Computed values

Formula; Space group; Case; Functional; Result
hexagonal La3CuSnSe7; P63; point defect Br_Se (site 1 of 3), 1 in 14; r2SCAN; "net spin magnetisation per cell 1 Bohr magnetons; maximum local spin moment 0.207 Bohr magnetons"
trigonal Pt3SeS3Te2; P3m1; neutral point defect V_Te (site 2 of 2), 36-atom cell, from the pure elements; rVV10; ΔE_f 1.52 eV
Fe2Al; I41/amd; (110) surface, 7.6 Å film; HSE06; WF 3.86 eV
hexagonal Zr2AuC; P63/mmc; point defect B_C, 1 in 8; HISS; density of states within about 0.4 eV of the Fermi energy 0.562 states/eV per atom